Relaxed structures from a DFT study of the aqueous cleavage of the Si-O bond of Si(CH3)(OH)2-OSi(OH)3 (a cluster model of a low-k organosilicate) by OH⁻ with N(CH3)4⁺; 3 further explicit waters, its parts already together

They can include metastable forms and fragments. Learned potentials proposed many of the starting structures.

The reactants' complex (5 C, 27 H, 1 N, 10 O and 2 Si atoms, singlet), relaxed in B3LYP-D4 in a continuum of water:
45
pbc="F F F"
C -3.629 -0.351 0.926
Si -1.992 0.012 1.688
O -1.147 -1.393 1.836
O -2.244 0.706 3.164
O -1.129 1.051 0.749
Si 0.153 2.093 0.786
O -0.472 3.603 1.093
O 1.232 1.619 1.864
O 0.727 2.233 -0.743
O 1.527 -1.006 2.04
C -0.086 -2.134 -3.705
N -0.364 -1.569 -2.346
C 0.931 -1.235 -1.667
C -1.191 -0.325 -2.479
C -1.108 -2.58 -1.527
O 3.317 1.484 -1.15
O 3.813 1.883 1.49
O 0.142 1.45 4.274
H -3.5 -0.765 -0.086
H -4.236 0.565 0.85
H -4.187 -1.085 1.529
H -0.157 -1.327 1.901
H -1.435 0.994 3.66
H -0.995 3.693 1.903
H 1.993 -1.308 1.247
H 1.659 1.949 -0.92
H 1.476 -0.006 1.95
H -1.042 -2.372 -4.186
H 0.519 -3.041 -3.587
H 0.46 -1.384 -4.29
H 1.461 -0.493 -2.273
H 1.524 -2.153 -1.578
H 0.708 -0.828 -0.676
H -1.362 0.086 -1.479
H -0.638 0.394 -3.095
H -2.141 -0.59 -2.958
H -1.283 -2.16 -0.531
H -0.496 -3.487 -1.456
H -2.06 -2.799 -2.026
H 3.634 1.62 -0.22
H 3.801 2.135 -1.681
H 4.225 1.129 1.938
H 2.827 1.799 1.683
H 0.626 1.568 3.401
H 0.139 2.326 4.687

The products' complex (5 C, 27 H, 1 N, 10 O and 2 Si atoms, singlet), relaxed in B3LYP-D4 in a continuum of water:
45
pbc="F F F"
C 2.387 3.761 -1.26
Si 1.34 2.364 -1.851
O 0.306 1.878 -0.686
O 0.563 2.826 -3.226
O -1.123 -0.143 -1.47
Si -0.376 -1.528 -1.731
O 1.258 -1.452 -1.502
O -0.667 -1.951 -3.318
O -0.84 -2.775 -0.765
O 2.271 1.01 -2.184
C 1.755 -0.152 1.838
N 0.581 -0.629 2.64
C 0.788 -0.285 4.084
C -0.669 0.033 2.142
C 0.449 -2.115 2.492
O -1.669 1.333 -3.602
O -3.337 0.101 -0.088
O -3.052 -2.45 0.789
H 3.101 4.07 -2.04
H 1.766 4.634 -1
H 2.961 3.466 -0.367
H -0.271 1.077 -0.919
H -0.25 2.305 -3.467
H 1.684 -0.61 -1.782
H -0.274 -2.779 -3.628
H -1.661 -2.679 -0.219
H 2.825 1.023 -2.979
H 1.595 -0.427 0.79
H 1.827 0.937 1.94
H 2.659 -0.635 2.229
H -0.082 -0.635 4.652
H 1.699 -0.784 4.433
H 0.889 0.803 4.171
H -0.796 -0.211 1.083
H -0.563 1.116 2.27
H -1.517 -0.342 2.725
H 0.28 -2.345 1.435
H 1.374 -2.583 2.847
H -0.405 -2.449 3.095
H -1.647 0.763 -4.385
H -1.516 0.715 -2.824
H -4.059 0.24 -0.719
H -2.503 0.025 -0.65
H -3.284 -1.527 0.508
H -3.795 -2.999 0.499

An intermediate (5 C, 27 H, 1 N, 10 O and 2 Si atoms, singlet), relaxed in B3LYP-D4 in a continuum of water:
45
pbc="F F F"
C -2.334 0.71 1.349
Si -0.682 1.616 1.294
O 0.08 0.62 2.605
O -0.476 3.038 2.199
O 0.539 1.093 0.275
Si 1.919 1.344 -0.514
O 3.07 0.284 -0.04
O 1.676 1.097 -2.119
O 2.503 2.855 -0.23
O -0.931 1.725 -2.569
C 1.234 -2.802 -0.886
N -0.245 -2.741 -0.65
C -0.507 -2.491 0.805
C -0.868 -4.042 -1.056
C -0.835 -1.627 -1.462
O -1.265 2.676 -0.101
O 0.475 4.603 -0.703
O 2.4 -0.616 2.405
H -2.46 0.064 2.23
H -3.176 1.42 1.316
H -2.422 0.073 0.454
H -0.515 0.392 3.332
H -0.081 2.852 3.062
H 2.927 -0.08 0.876
H 0.754 1.317 -2.414
H 1.857 3.584 -0.418
H -1.123 2.083 -1.654
H 1.408 -2.986 -1.953
H 1.649 -3.62 -0.284
H 1.678 -1.847 -0.586
H -0.051 -1.535 1.083
H -0.065 -3.31 1.384
H -1.591 -2.451 0.961
H -1.948 -3.982 -0.874
H -0.669 -4.205 -2.122
H -0.424 -4.844 -0.456
H -0.39 -0.684 -1.131
H -1.919 -1.613 -1.295
H -0.612 -1.81 -2.519
H -2.121 3.091 0.076
H -1.079 2.471 -3.169
H -0.23 3.923 -0.491
H 0.377 4.783 -1.65
H 1.514 -0.153 2.52
H 2.961 -0.277 3.118
